DFT results

1. cubic ZnTe in F-43m, undissociated 60° dislocation, Burgers vector 1/2⟨110⟩, line along ⟨110⟩, glide plane (111), core structure: glide set, with a 5/7 ring and a single period, dipole array with cores 21 Å apart: HSE06 on r2SCAN geometries (remark: not checked against measurements; the cell has little or no gap, so it may not be converged) line energy (core and elastic parts, mean of the Te and Zn cores) 0.771 eV/Å
2. α-MoSi2 in I4/mmm, Sn atom occupying a Mo lattice site: r²SCAN (remark: not checked against measurements) relaxation volume 12.4 Å³, slope of the formation energy with tensile biaxial strain in the (001) plane -401 meV/%, slope of the formation energy with tensile strain under uniaxial stress along [100] -153 meV/%
3. step Ta(C2H5)(CH3)3Cl* + H* → Ta(CH3)3Cl* + C2H6* on Al3Ta(110) with Al termination: harmonic transition-state theory on r2SCAN+rVV10//rev-vdW-DF2 (remark: the same calculation in rev-vdW-DF2 missed its lab check on barriers; a lower minimum lies just before the saddle; only an estimate, as no saddle converged) log10 of the forward rate constant in s⁻¹ (200 °C, per site at unit coverages) 7.5, log10 of the forward rate constant in s⁻¹ (300 °C, per site at unit coverages) 8.6, log10 of the forward rate constant in s⁻¹ (400 °C, per site at unit coverages) 9.3
4. α-quartz GeO2 in P3121, In on Ge's site: DD-RSH-CAM (remark: this method missed its lab check on levels) zero phonon line (electron capture at charge 0) 4.94 eV, relaxation energy (electron capture at charge 0) 1.76 eV, mean phonon energy (electron capture at charge 0) 56 meV, lower bound on the Huang Rhys factor (electron capture at charge 0) 31.4, classical barrier to nonradiative capture (electron capture at charge 0) 1.43 eV, emission peak if radiative (electron capture at charge 0) 3.18 eV
5. scission of SiH2F* into SiHF* and H* on the (011) face of IrSi terminated by Si (axes b < a < c): rev-vdW-DF2 (remark: this method missed its lab check; no saddle, as the path falls straight to the products) energy of the proposed path's top above the adsorbed reactant 0.33 eV
6. F* + NH3* → HF* + NH2* on Ru/Si-terminated CsCl-type RuSi(110): rev-vdW-DF2 (remark: not checked against measurements) reaction energy (each species adsorbed separately) 1.32 eV
7. gas-phase reaction SbCl3(NH3) → SbCl3 + NH3: a collision-limit estimate on CCSD(T)//PBE0-D3(BJ) (remark: not checked against measurements) log10 of an upper bound on the high-pressure rate constant in s⁻¹ (200 °C) 12.4
8. alpha-Al2O3 in R-3c, defect pair of a F atom occupying an O lattice site and a vacant Al site, charge 0, spin 1, about C1 symmetry, nucleus: Al with 6 O at 1.84 to 2.00 Å, 1.87 Å from the atom with the most spin: DD-PBE0 on HSE06 geometries (remark: the isotropic part lacks core polarization) isotropic ²⁷Al hyperfine coupling a -10.3 MHz, axial ²⁷Al hyperfine coupling b (A∥ = a + 2b) 0.59 MHz
9. isolated neutral Ne–Zr atom pair, lowest electronic state found, relative to the separated-atom limit: scalar-relativistic Hartree-Fock (remark: not checked against measurements) interaction energy (0.5 Å apart) 835.0 eV, interaction energy (0.6 Å apart) 476.1 eV, interaction energy (0.7 Å apart) 272.7 eV, interaction energy (0.8 Å apart) 163.0 eV, interaction energy (0.9 Å apart) 102.8 eV, interaction energy (1 Å apart) 67.92 eV
10. hexafluorobutadiene adsorbed on Si(100)-(2×1), with one OH and one H on each dimer, and every OH on the same side of the row, not dissociated, surface concentration 0.85E14 cm-2: r2SCAN+rVV10 (remark: not checked against measurements; at best metastable, as a reacted form is lower in r2SCAN+rVV10) adsorption energy (negative if bound) -0.41 eV
11. gas-phase reaction SnF4 + NH3 → SnF3(NH2) + HF: transition-state theory on CCSD(T)//PBE0-D3(BJ) (remark: not checked against measurements; the saddle lies below the separated products; the reactants first form a complex; the barrier from the reactants' complex may be much higher) log10 of the rate per molecule in s⁻¹ under 100 Pa of the co-reactant (200 °C) 3.1, log10 of the rate per molecule in s⁻¹ under 100 Pa of the co-reactant (300 °C) 3.1, log10 of the rate per molecule in s⁻¹ under 100 Pa of the co-reactant (400 °C) 3.1
12. atomic O adsorbed on bare Al(111), coverage 0.91 per nm²: r2SCAN+rVV10 deformation energy of the surface 0.05 eV, interaction energy of the deformed adsorbate and surface -7.53 eV, nonlocal dispersion term of the adsorption energy -0.07 eV, zero-point energy change on adsorption 0.08 eV, highest harmonic wavenumber of the adsorbate 552 cm-1
13. gas-phase dissociative electron attachment e⁻ + GaMe2(NHMe) → GaMe(NHMe) + CH3⁻: PBE0-D3(BJ)//ωB97X-D3(BJ) (remark: not checked against measurements) thermochemical threshold energy at 0 K 3.25 eV
14. interstitial O in amorphous In-Zn oxide (In:Zn = 2:1), at a site where it rests at charge 0 as a peroxide ion, with O bonded to In at 2.11 Å, In at 2.23 Å, and O bonded to Zn at 1.97 Å, In at 2.20 Å, Fermi level at the conduction band minimum, against ½O2: DD-PBE0 (remark: a learned potential made the glass; not checked against measurements, and a related check on crystals missed; one site in one model) formation energy (charge 0) 0.70 eV, formation energy (charge -2) -0.59 eV
15. amorphous InGaZnO_x (In/Ga/Zn molar ratio 1/3/6), Ga atom (bonded to 4 O; 2.91 Å from the defect) at interstitial H (charge -1; as a hydroxyl; nearest metals Zn at 2.4 Å, Ga at 2.4 Å, Zn at 2.6 Å, Ga at 2.9 Å and Zn at 3.2 Å): r²SCAN (remark: such values missed their lab check; a learned potential made the glass; it may ionize in a larger cell; metals trap two of the electrons, and in HSE06 such forms are almost never as stable as charge +1) quadrupole coupling C_Q of ⁷¹Ga 10.9 MHz, field-gradient asymmetry η 0.43
16. AlN(0001) surface with 75% of the surface Al sites terminated by OH and 25% by H2O, band of the O-H stretch of hydrogen-bonded OH bonded to Al (one mode per cell), supercell cross-section 1.0 nm²: GGA-PBEsol (remark: not checked against measurements; the slab has an unscreened polarization field; rough, from few k-points) infrared intensity (per cell, summed over both in-plane directions) 400 km/mol
17. Ru(tmm)(CO)2 adsorbed on Ru(10-15), tmm: trimethylenemethane: RPBE//rev-vdW-DF2 (remark: the same calculation in rev-vdW-DF2 missed its lab check) formation energy (against Ru(s), CH4(g), H2O(g) and H2(g)) 6.54 eV
18. clean W(110) surface, reaction HfCl4 → HfCl3* + Cl* at a full inhibitor layer of benzenethiol (bound by PhSH → C6H5* + S* + ½ H2; 2.0 per nm²), simulation cell cross-section 1.48 nm²: r2SCAN+rVV10 (remark: not checked against measurements) transition-state energy (relative to the separated reactants) -1.17 eV, activation barrier (from the adsorbed state) 0.14 eV, shift of the transition-state energy by the inhibitor (inhibited less uninhibited surface, each at its best site) 1.85 eV, reaction energy (from the separated reactants to the adsorbed products) -1.29 eV
19. amorphous-phase InGaZnO4, In atom (bonded to 6 O; 3.17 Å from the defect) at interstitial H (charge -1; as H on metal; nearest metals Zn at 1.8 Å, In at 1.8 Å, In at 2.6 Å, In at 3.2 Å and Ga at 3.3 Å): r²SCAN (remark: not checked against measurements; a learned potential made the glass; usually not the lowest form at this charge; includes a lasting rearrangement of the glass; without the cell's charged background, about 0.2 eV higher per unit of positive charge; with the core hole its sign may differ) initial-state In 1s binding-energy shift (relative to its element's mean in the defect-free film) -0.04 eV, initial-state In 1s binding-energy shift (relative to the same atom without the defect) 0.05 eV
20. one In atom adsorbed on freestanding graphene with an SW defect, landing site, 72 atoms in the sheet supercell: r2SCAN+rVV10 (remark: the atom heals the defect) work function (on the atom's side) 3.73 eV
21. gas-phase reaction [In(NEtMe)]2 → 2 In(NEtMe): ωB97M-V//PBE0-D3(BJ) (remark: not checked against measurements) dissociation enthalpy at 298 K 117.8 kJ/mol, Gibbs energy of reaction at 298 K and 1 bar 61 kJ/mol, Gibbs energy of reaction at 500 K and 1 bar 20 kJ/mol, Gibbs energy of reaction at 700 K and 1 bar -20 kJ/mol
22. bare Ru(0001) versus methylated amorphous SiO2 (a model of SiOCH), with 2.8 Si-CH3 and 1.4 OH per nm², initial uptake of bis(ethylcyclopentadienyl)ruthenium after the inhibitor benzotriazole (100 Pa; a layer with a one-molecule gap in each cell wherever it stays), precursor at 10 Pa: transition-state theory on rev-vdW-DF2//r2SCAN+rVV10 (no better than guessing on published processes) (remark: this method missed its lab check on sticking probabilities; first steps on ideal surfaces, not a film's selectivity; one patch of a glass that a learned potential made; the limits are for a further step that takes 1 s or no time; the slab may have a lower form; this approach missed its lab check on selectivity; uptake on Ru(0001) may be too high; uptake on SiOCH may be too high) lower limit of log10 of the uptake rate on Ru(0001) over that on SiOCH (150 °C) 19.1, upper limit of log10 of the uptake rate on Ru(0001) over that on SiOCH (150 °C) 22.0
23. SiH4 adsorbed on fluorinated hexagonal La2O3(0001), with 15.0 F per nm², not dissociated, surface concentration 0.83E14 cm-2: HSE06-D3//r2SCAN+rVV10 (remark: not checked against measurements; one of several forms of this termination; the surface is metastable, as it has a lower form) adsorption energy (negative if bound) -0.39 eV
24. pristine monoclinic ZrO2(-111) slab after swapping 1.5 O atoms per nm² for 2 Cl atoms each, removal of one surface atom as ZrCl4(g), 1.33 nm^2 surface supercell: HSE06//r2SCAN+rVV10 (remark: not checked against measurements; an upper bound) removal energy (at the easiest site found, with any ligands taken from the surface) 7.08 eV
25. OH-terminated amorphous SiO2 (4.1 OH nm⁻²), reaction AlMe2(OiPr) → AlC4H10O* + CH3* (AlMe2(OiPr) = isopropoxodimethylaluminium), simulation cell cross-section 1.45 nm²: r2SCAN+rVV10 (remark: this method missed its lab check on barriers; one patch of a glass that a learned potential made; the slab has a lower form) transition-state energy (relative to the separated reactants) 1.76 eV
26. clean Rh(111) surface, Cl atom (in AlCl2; bonded to Al, and to Rh of the surface) of the adsorbed product of the step AlCl3 → AlCl2* + Cl*, surface coverage 1.01 nm⁻²: r2SCAN+rVV10 (remark: the product may have lower forms) bond length Cl-Al 2.24 Å, bond length Cl-Rh (to the surface) 2.46 Å, height above the adsorbate-free surface's top heavy atom 2.6 Å
27. stepped Mo(110) surface with a single Ta adatom at a close-packed step: transition-state theory on RPBE with r2SCAN+rVV10's prefactor (remark: the same calculation in r2SCAN+rVV10 missed its lab check on barriers) rate per path of hopping along the step's foot (25 °C) 110 s⁻¹, rate per path of hopping along the step's foot (100 °C) 12000 s⁻¹, rate per path of hopping along the step's foot (250 °C) 2.8e+06 s⁻¹, rate per path of hopping along the step's foot (400 °C) 5.7e+07 s⁻¹
28. gas-phase reaction GaMe2(OMe) → GaHMe2 + HCHO: r2SCAN-D4//PBE0-D3(BJ) (remark: not checked against measurements; the saddle lies below the separated products) activation enthalpy at 298 K (one step) 138.6 kJ/mol
29. an isolated pair of neutral Mg and Sr atoms, lowest electronic state found, relative to the separate atoms: scalar-relativistic LDA (remark: not checked against measurements) interaction energy (0.2 Å apart) 8649.0 eV, interaction energy (0.25 Å apart) 5396.1 eV, interaction energy (0.3 Å apart) 3520.1 eV, interaction energy (0.35 Å apart) 2401.1 eV, interaction energy (0.4 Å apart) 1709.4 eV, interaction energy (0.45 Å apart) 1261.6 eV
30. gas-phase reaction GeCl3(OtBu) → GeCl3(OH) + Me2C=CH2: CCSD(T)//PBE0-D3(BJ) (remark: not checked against measurements) activation enthalpy at 298 K (one step) 207.6 kJ/mol
31. the reaction Nb(N(CH3)2)* → Nb* + N(CH3)2* on Si-terminated NbSi2(10-12): harmonic transition-state theory on optB88-vdW//rev-vdW-DF2 (remark: the same calculation in rev-vdW-DF2 missed its lab check on barriers) log10 of the forward rate constant in s⁻¹ (200 °C) 0.5, log10 of the forward rate constant in s⁻¹ (300 °C) 2.4, log10 of the forward rate constant in s⁻¹ (400 °C) 3.8
32. H3O⁺-assisted cleavage of the Si–N bond of SiF3-NH2 (a Si3N4 model cluster) by HF in water, 3 extra explicit H2O, [preassociated etchant] = 1 M, associative mechanism: ωB97M-V/SMD//B3LYP-D4 (remark: this method missed its lab check; ωB97M-V's Si-N barriers are far below those from measured etch rates) Gibbs energy barrier at 25 °C (largest rise from the reactants or any minimum reached first) 73.0 kJ/mol, log10 of the Eyring rate per bond in s⁻¹ (25 °C, 1 mol/L of preassociated etchant) 0.0